Computed values

When CH<sub>4</sub>* on Al/Ru-terminated RuAl(110) is calculated with r2SCAN+rVV10//rev-vdW-DF2 (remark: the same calculation in rev-vdW-DF2 missed its lab check; the slab's lower magnetic state isn't used), the adsorption energy (negative if bound) is -0.25 eV.
We ran HSE06 ΔSCF on an N atom (bonded to 1 H at 1.01 Å and 2 Si at 1.70 to 1.74 Å; 5.1 Å from the defect's centre; 2.9 Å into the amorphous Si3N4 from the other interface) at an N vacancy (charge -3; 5.8 Å into the amorphous Si3N4 from the interface) in a stack of SiO2 on Si3N4 (remark: atoms' shifts narrowly missed their lab check; one small model of the interface; atoms move off their sites; a lower structure may be missing) and found that its core-level N 1s binding-energy shift (relative to the same atom without the defect) is -0.65 eV.
We ran r2SCAN+rVV10 with HSE06 band edges on the gold interstitial in Mg<sub>3</sub>CdTe<sub>4</sub> in P-43m, No. 215 (chemically ordered alloy) (remark: a lower state may be missing) and found that its zero phonon line (hole capture at charge -1) is 1.86 eV, its relaxation energy (hole capture at charge -1) is 0.34 eV and its emission width at 300 K (hole capture at charge -1) is 0.32 eV.
We ran r2SCAN with HSE06 band edges on antimony replacing aluminum in luzonite-type Ga<sub>3</sub>AlAs<sub>4</sub> (chemically ordered alloy) (remark: such peaks were too low in GaN) and found that its emission peak if radiative (electron capture at charge +2) is 0.69 eV.
When B on Ga's site next to Mn on Ga's site in wurtzite GaN in P63mc (charge +2, Cs symmetry, local vibrational mode: the 4th highest of 8 found about its light atoms, mostly of atoms other than the defect's B, in a phonon gap) is calculated with r2SCAN meta-GGA (remark: its lab check passed, but had no case like this), the harmonic wavenumber is 503 cm-1 and the harmonic wavenumber (¹⁵N in place of ¹⁴N at an N 1.53 Å from the defect's B) is 494 cm-1.
When substitutional V on the Ru site in amorphous Ru<sub>70</sub>Ta<sub>30</sub> (site average) is calculated with PBEsol on r2SCAN geometries (remark: not checked against measurements; a learned potential made the glass; sites were chosen for an easy hop of the host's atom), the binding energy to a neighbouring Ru vacancy (positive if they attract) is 0.10 eV and the barrier to hop into a neighbouring Ru vacancy is 0.24 eV.
We ran rev-vdW-DF2 on an ordered monolayer of the phosphonic acid C18H39O3P (R-PO(OH)2 → RPO3H* + H*, R = octadecyl, H* on a surface anion) on clean RuO<sub>2</sub>(110) surface (molecular coverage 3.4 nm⁻², 2 per periodic cell) (remark: this kind of calculation missed its lab check; r2SCAN+rVV10's magnetism here may be an artefact; a proton has passed between the heads, so the equation gives their average form; without spin, though the layer may be magnetic) and found that its monolayer thickness (from the uncoated surface's top atom to the molecules', not counting H) is 15.9 Å.
When aqueous-phase B–N bond cleavage of B(NH<sub>2</sub>)(OH)–NHB(NH<sub>2</sub>)<sub>2</sub> by molecular HF (cluster model of boron nitride) (3 additional explicit H₂O, etchant at 1 mol L⁻¹, associative reaction path) is calculated with LC-ωPBE-D3(BJ)/SMD//B3LYP-D4 (remark: this method missed its lab check), the Gibbs energy of the reactant complex relative to the separated reactants (25 °C) is 8.6 kJ/mol, the Gibbs energy of the first transition state relative to the separated reactants (B-F forms, 25 °C) is 36.7 kJ/mol, the Gibbs energy of the first intermediate relative to the separated reactants (adduct, 25 °C) is -15.4 kJ/mol, the Gibbs energy of the second intermediate relative to the separated reactants (adduct, 25 °C) is 7.7 kJ/mol, the Gibbs energy of the third intermediate relative to the separated reactants (adduct, 25 °C) is -1.3 kJ/mol and the Gibbs energy of the fourth transition state relative to the separated reactants (B-N breaks, 25 °C) is 27.9 kJ/mol.
We ran r2SCAN+rVV10 on the reaction OH* + HCOOH → O2CH* + H2O (surface group's replacement) on hydroxylated anatase TiO<sub>2</sub>(001), OH_t density = 4.7 nm⁻² (t = terminal) (1.28 nm² surface cell) and found that its zero-point correction to the adsorption energy before reaction is 0.04 eV and its zero-point correction to the reaction energy (from the separated reactants to the separated products) is -0.04 eV.
When arsenic replacing oxygen in ZnInGaO<sub>4</sub> in R3m, No. 160 (ordered structural model, O site with 1 Ga and 3 Zn nearest neighbors, q = -1) is calculated with DFT (PBEsol) (remark: its small supercell probably lowers the symmetry), the distance from As to Zn (the 3 nearest Zn) is 2.27 Å, the stretching force constant between As and Zn (the 3 nearest Zn) is 9.6 eV/Å², the distance from As to Ga (the nearest Ga) is 2.30 Å and the stretching force constant between As and Ga (the nearest Ga) is 10.3 eV/Å².
When substitutional C (for Si) at the B20-CoSi/bcc-Ta (001)/(110) coincidence interface (areal solute density 1/1.15 nm⁻², commensurate 6:15 surface cells, θ = 1°, ε(Ta) = 2.7%, -3.2%) is calculated with r2SCAN meta-GGA (remark: not checked against measurements; an idealized interface, with no sites tried inside the Ta; r2SCAN probably overstates its magnetism; a lower structure may exist; a lower, rearranged form isn't counted; may not be fully relaxed; the host has moments that may be an artifact; the interface was relaxed in a higher electronic state), the segregation energy from a substitutional site in bulk CoSi (negative if bound) (most stable site) is -3.01 eV.
We ran DFT (PBEsol) on a 6-atom Zn cluster on monolayer WS2 (unreacted with the surface) (remark: the same calculation in r2SCAN+rVV10 missed its lab check; a larger cell may hold a lower, longer shape) and found that its energy of the heaped or upright form less the flat-lying form is 0.24 eV.